Simulation summary

Within SevenNet-l3i5 (machine-learned potential), trigonal ordered Sc$_{2}$In$_{0.5}$Ga$_{0.5}$S (P-3m1, trigonal) (2/2 SL) is found to have a Hill shear modulus of 35.65 GPa, an E$_{VRH}$ of 94.53 GPa, a VRH Poisson's ratio of 0.326, a polycrystalline longitudinal sound velocity of 5.590 km s⁻¹, a transverse acoustic velocity v$_{T}$ in polycrystalline form of 2.841 km s⁻¹ and a θ$_{D}$ from the mean sound velocity of 348.4 K.
NbVFe (P4/mmm) (1 + 1 superlattice) was studied in LDA, where its ΔE$_{f}$ equals -0.06 eV atom⁻¹.
MnSnNi6 (P4/mmm) (2 + 2 superlattice) was studied in MS-PBEl, where its net magnetic moment μ equals 0.71 μ_B/atom.
Within vdW-DF-cx, cubic RbBaP (F-43m, cubic) is found to have a volume per atom of 37.9 Å3/atom.
Within MGGAC, orthorhombic Zr$_{2}$Co$_{2}$Ni (Immm, orthorhombic) is found to have a near-Fermi-level density of states (DOS, window half-width ≈ 0.4 eV) of 1.052 states/eV per atom.
Within sX-LDA, tetragonal ordered AlSb$_{0.5}$As$_{0.5}$ (P-42$_{1}$m, tetragonal) (2/2 SL) is found to have a theoretical electronic band gap of 1.25 eV.
tetragonal LaRu$_{2}$AsSi (I4mm, tetragonal) was studied in HSE12s+SOC, where its near-Fermi-level density of states (DOS, window half-width ≈ 0.4 eV) equals 0.331 states/eV per atom.
Within HSE06, monoclinic LaZrCo$_{2}$SiGe (P2/m, monoclinic) (1/1 SL) is found to have a near-Fermi-level density of states (DOS, window half-width ≈ 0.4 eV) of 0.416 states/eV per atom.
triclinic Ni$_{2}$GaSiGe$_{2}$ (P1, triclinic) was studied in r2SCAN, where its near-Fermi-level density of states (DOS, window half-width ≈ 0.4 eV) equals 0.241 states/eV per atom.
MnFeCo2Ge2 (Pmc21) (1 + 1 superlattice) was studied in MACE-MPA-0 (machine-learned potential), where its ΔE$_{f}$ equals -0.17 eV atom⁻¹.
orthorhombic MgAlGaSe$_{4}$ (P222, orthorhombic) (1/1 SL) was studied in PET-OMAD-S (machine-learned potential), where its volume per atom equals 24.8 Å3/atom.
Within r2SCAN, orthorhombic CdTiAlGa (Pmmm, orthorhombic) (3/3 SL) is found to have a ΔE$_{f}$ of -0.25 eV atom⁻¹.
Within HSE06, rhombohedral Sc$_{2}$Os$_{3}$Co (R-3m, rhombohedral) is found to have a net magnetic moment μ of 0.22 μ_B/atom.
NaAgCdSe2 (P3m1) was studied in PET-OMAD-S (machine-learned potential), where its volume per atom equals 23.5 Å3/atom.
Within revTPSS, monoclinic CdTeSe$_{2}$ (C2/m, monoclinic) is found to have a near-Fermi-level density of states (DOS, window half-width ≈ 0.4 eV) of 0.160 states/eV per atom.
Within LDA, tetragonal ordered Cr$_{2}$As$_{0.5}$P$_{0.5}$ (P4/nmm, tetragonal) (2/2 SL) (remark: not the ground state) is found to have a ΔE$_{f}$ of 0.17 eV atom⁻¹.